First-principles data

r2SCAN gives the vanadium chromium arsenide V3Cr3As2 [No. 155] a Curie temperature of 110 K, a spin wave stiffness of 1250 meV Å² and an exchange stiffness of 5.0 pJ/m.
r2SCAN+rVV10 with HSE06 band edges gives the point defect Mn_Zn in zinc beryllium telluride ZnBeTe2 [No. 31] (in the growth regime where the defect forms most readily) a formation energy with Fermi level at valence band top (charge 0) of 0.22 eV.
r2SCAN+rVV10 gives the 193Ir Mössbauer spectrum of thallium iridium fluoride Tl3IrF7 [No. 8] a quadrupole splitting (Ir) of -6.82 mm/s, a field gradient Vzz (Ir) of -44.2 ×10²¹ V/m² and a field gradient's asymmetry (Ir) of 0.03.
r2SCAN+SOC predicts that the aluminum tin selenide AlSnSe [No. 166] (remark: The undoped crystal's own electrons and holes change the coefficient by 10 μV/K or more up to 10²⁰ per cm³ at 300 K, up to 10²⁰ at 600 K and up to 10²¹ at 900 K, and the second set's often at heavier doping and lower temperature too. Those values, of which some even have their sign reversed, hang on the overlap, and on giving electrons and holes the same relaxation time. r2SCAN can close a real gap. HSE06 gives these bands no gap) has a undoped Seebeck coefficient (300 K) of 2 μV/K.
r2SCAN+rVV10 with HSE06 band edges gives ZnGeO3(0001) [R-3] grown on Bi2Te3(0001) [R-3m] a valence offset (film less substrate) of -2.02 eV and a conduction offset (film less substrate) of 2.34 eV.
r2SCAN+rVV10 predicts that the francium mercury phosphide Fr4HgP2 [No. 166] has a field gradient Vzz (Hg) of -77.5 ×10²¹ V/m², a field gradient's asymmetry (Hg) of 0.00, a quadrupole coupling size (Hg) of 725 MHz and a highest NQR line (Hg) of 362 MHz.
HSE06 gives C on N's site in amorphous Si4O5N2 (mean over sites) (remark: this method failed its lab check in oxides; a learned potential made the glass; HSE06 spreads holes too much in silica; the carrier often lies away from the defect) a transition level above valence band (+2/0) of 0.33 eV and a transition level below conduction band (+2/0) of 5.12 eV.
HSE06+SOC gives the strontium gallium nitride Sr6GaN5 [No. 193] a undoped carriers of each sign (600 K) of 1.1e+15 per cm³.
HSE06 gives conduction electrons in orthorhombic Y2W3O12 a highest power factor over relaxation time (600 K) of 11 ×10¹⁰ W/(m K² s) and a highest power factor over relaxation time (900 K) of 11 ×10¹⁰ W/(m K² s).
r2SCAN+rVV10 predicts that the 193Ir Mössbauer spectrum of Ge2IrTe2Se2 [No. 12] has a quadrupole splitting (Ir) of 1.39 mm/s, a field gradient Vzz (Ir) of 8.88 ×10²¹ V/m² and a field gradient's asymmetry (Ir) of 0.30.
r2SCAN gives Nb2IrPd [P4/mmm] a field gradient's asymmetry (Nb) of 0.29, a field gradient Vzz (Ir) of -4.62 ×10²¹ V/m² and a field gradient's asymmetry (Ir) of 0.00.
r2SCAN+rVV10 with HSE06 band edges predicts that LiZn(111) [Fd-3m] on a Bi2O3(010) [P21/c] substrate (remark: this method failed a lab check: a barrier's change between two metals on one substrate) has an electron barrier of 1.23 eV.
r2SCAN predicts that the 197Au Mössbauer spectrum of calcium nickel gold germanide Ca2Ni3AuGe4 [No. 115] has a quadrupole splitting (Au) of 0.43 mm/s, a field gradient Vzz (Au) of 4.05 ×10²¹ V/m² and a field gradient's asymmetry (Au) of 0.00.
r2SCAN gives Sr2Ag4AuGa3 intermetallic [No. 115] a quadrupole coupling size (Au) of 88.4 MHz and a highest NQR line (Au) of 44.2 MHz.
r2SCAN gives BaPtIn3 intermetallic [No. 129] a field gradient Vzz (Pt) of -6.96 ×10²¹ V/m² and a field gradient's asymmetry (Pt) of 0.00.
HSE06+SOC predicts that Sn5SeS4 [No. 12] has a undoped Seebeck coefficient (best conducting, 900 K) of -11 μV/K and a undoped Seebeck coefficient (second, 900 K) of -14 μV/K.